DFT results

We ran r2SCAN+rVV10 on Ag2Cu2TiS4 (space group I-42m) (no spin) and found that its density ρ is 4.91 g/cm^3 and its cohesive energy is 4.19 eV atom⁻¹. We ran DFT-r2SCAN on Na₂SrCl₄ (space group Cmcm, No. 63) and found that its density ρ is 2.63 g/cm^3, its formation energy ΔEcp relative to the most competing phases is 26 meV atom⁻¹ and its cohesive energy is 3.70 eV atom⁻¹. When Cu2SiSe3 (space group Cc) is calculated with r2SCAN+rVV10, the density ρ is 5.32 g/cm^3, the formation energy ΔEcp relative to the most competing phases is 17 meV atom⁻¹ and the cohesive energy is 3.87 eV atom⁻¹. When it is measured, the density is 5.237 g/cm³ (β, monoclinic, X-ray density). We ran DFT-r2SCAN on Ca2Si2AsP3 (space group C2) and found that its density ρ is 2.84 g/cm^3, its formation energy ΔEcp relative to the most competing phases is 43 meV atom⁻¹ and its cohesive energy is 4.09 eV atom⁻¹. We ran r2SCAN+U on AgNi₂SeO₆ (space group P1, No. 1) and found that its density ρ is 6.27 g/cm^3 and its formation energy ΔEcp relative to the most competing phases is 116 meV atom⁻¹. We ran r2SCAN+rVV10 on Ho₅Pt₂Bi (space group I4/mcm, No. 140) and found that its density ρ is 11.80 g/cm^3, its formation energy ΔEcp relative to the most competing phases is 7 meV atom⁻¹ and its density of states at the Fermi level is 0.72 per eV per atom. When Y2Te3 (space group Fddd) is calculated with r2SCAN+D4, the density ρ is 5.34 g/cm^3 and the formation energy ΔEcp relative to the most competing phases is -95 meV atom⁻¹. We ran DFT-r2SCAN on CaTaB₄ (space group P6/mmm, No. 191) and found that its density ρ is 7.06 g/cm^3, its formation energy ΔEcp relative to the most competing phases is -9 meV atom⁻¹, its cohesive energy is 6.40 eV atom⁻¹ and its density of states at the Fermi level is 0.30 per eV per atom. We ran rev-vdW-DF2 on BaCu₄As₂ (space group R-3m, No. 166) and found that its density ρ is 7.15 g/cm^3, its formation energy ΔEcp relative to the most competing phases is 50 meV atom⁻¹ and its density of states at the Fermi level is 0.24 per eV per atom. When RuAsTe (space group P2₁/c, No. 14) is calculated with r2SCAN+rVV10, the density ρ is 8.52 g/cm^3, the formation energy ΔEcp relative to the most competing phases is -51 meV atom⁻¹ and the cohesive energy is 4.58 eV atom⁻¹. Experiment gives RuAsTe (P21/c) a density of 8.58 g/cm³ (arsenopyrite type, 298 K, X-ray density). We ran optB86b-vdW on cadmium metagermanate ilmenite and found that its density ρ is 6.73 g/cm^3 and its formation energy ΔEcp relative to the most competing phases is 3 meV atom⁻¹. When CdGeO3 (diopside type, C2/c) is measured, the density is 5.7 g/cm³ (direct density measurement). When CuGa₃P₂Se₂ (space group Fmm2, No. 42) is calculated with r2SCAN+rVV10, the density ρ is 4.91 g/cm^3 and the cohesive energy is 3.73 eV atom⁻¹. When Mg3HgTe4 (space group I-42m) is calculated with DFT-r2SCAN, the density ρ is 4.76 g/cm^3, the formation energy ΔEcp relative to the most competing phases is 10 meV atom⁻¹ and the cohesive energy is 2.67 eV atom⁻¹. We ran r2SCAN+rVV10 on Zn4Te3S (space group P-43m) and found that its density ρ is 5.45 g/cm^3, its formation energy ΔEcp relative to the most competing phases is 45 meV atom⁻¹ and its cohesive energy is 2.76 eV atom⁻¹. When Sr₄Cd₂N (space group I4₁/amd, No. 141) is calculated with DFT-r2SCAN, the density ρ is 4.57 g/cm^3, the formation energy ΔEcp relative to the most competing phases is 28 meV atom⁻¹, the cohesive energy is 2.47 eV atom⁻¹ and the density of states at the Fermi level is 0.46 per eV per atom. We ran DFT-r2SCAN on Ga₃SiCN₃ (space group Pm, No. 6) and found that its density ρ is 5.47 g/cm^3, its formation energy ΔEcp relative to the most competing phases is 58 meV atom⁻¹ and its cohesive energy is 4.97 eV atom⁻¹.